Calculated properties

formula & system & method & remark & result \\
\hline
thermal ALD of NiSi on Ni/Si-terminated NiSi(010) (axes b < a < c) from NiCl2, then SiHCl3, then H2 & doses: 10 Pa for 2 s then 100 Pa for 10 s then 100 Pa for 10 s, with 5 s purges & a mean-field microkinetic model on r2SCAN+rVV10//rev-vdW-DF2 (worse than guessing on published processes) & this model missed its lab check; growth may be false or begin too cold, as the functionals may put it too far downhill; growth from the precursor alone may be false; saturation is unsure, as dense layers rebuild the surface; self-limited growth, off the film's composition; the amount may depend on the film's assumed reach & net number of Ni atoms deposited per unit area per cycle at 200 °C 7.6 atoms/nm²; net number of Si atoms deposited per unit area per cycle at 200 °C 3.8 atoms/nm²; net number of Ni atoms deposited per unit area per cycle at 300 °C 16 atoms/nm²; net number of Si atoms deposited per unit area per cycle at 300 °C 8.1 atoms/nm²; net number of Ni atoms deposited per unit area per cycle at 400 °C 19 atoms/nm²; net number of Si atoms deposited per unit area per cycle at 400 °C 9.7 atoms/nm² \\
thermal ALD of Ni on Ni(111) from Ni(tmeda)Cl2, then O2, then CH3OH & doses: 10 Pa for 2 s then 100 Pa for 10 s then 100 Pa for 10 s, with 5 s purges, tmeda: tetramethylethylenediamine & a mean-field microkinetic model on rev-vdW-DF2 (worse than guessing on published processes) & this model missed its lab check; may miss an oxide, with no Hubbard U; the model has no sink for the precursor's carbon, so any that stays limits growth; no growth of Ni, with solid NiO favoured; that may be false, as this functional puts deposition too far uphill & net number of Ni atoms deposited per unit area per cycle at 100 °C 0.00 atoms/nm²; net number of Ni atoms deposited per unit area per cycle at 200 °C 0.00 atoms/nm²; net number of Ni atoms deposited per unit area per cycle at 300 °C 0.00 atoms/nm² \\